Simulation summary

Calculations on a SrNi2(AsO4)2(101) slab [I4_1cd] with r2SCAN+U yield a specific surface energy of 0.94 J/m^2.
With r2SCAN, we obtain for a Sr24Hf5WO36(1-20) slab [P-3] a specific surface energy of 0.85 J/m^2.
Calculations on a B20 cobalt monosilicide(110) slab (non-spin-polarized) with PBEsol yield a specific surface energy of 2.36 J/m^2.
Calculations on a SrAs2S4(10-1) slab [P1] with r2SCAN (remark: perhaps lowered by a distortion) yield a specific surface energy of 0.22 J/m^2.
Calculations on a La3CuO(130) slab [Cmcm] with r2SCAN yield a specific surface energy of 0.77 J/m^2.
Calculations on the (11-20) surface of Na8Tl7Ni8ScF48 [P312] with r2SCAN yield a specific surface energy of 1.11 J/m^2.
With r2SCAN, we obtain for the (20-1) surface of Zr4Zn2O [C2/m] a specific surface energy of 1.59 J/m^2.
With r2SCAN, we obtain for the (120) surface of Y6Bi17NiO36 [P1] (remark: perhaps lowered by a distortion) a specific surface energy of 0.44 J/m^2.
With r2SCAN+rVV10, we obtain for a Hg2In2Te(01-15) slab [R-3m] a specific surface energy of 0.41 J/m^2.
Calculations on the (113) surface of ScHfGe4 [Amm2] with r2SCAN yield a specific surface energy of 1.25 J/m^2.
With r2SCAN, we obtain for a Ti4VGe3(10-12) slab [P-31m] a specific surface energy of 1.92 J/m^2.
With r2SCAN, we obtain for a Mg6HfS8(110) slab [Fm-3m] a specific surface energy of 0.91 J/m^2.